Computed values

[HSE] CdHg3Se2STe [Cm]: computed smallest direct gap = 0.258 eV
[SCAN] Ba4Au2AsP [P2/m]: computed electronic band gap = 0.69 eV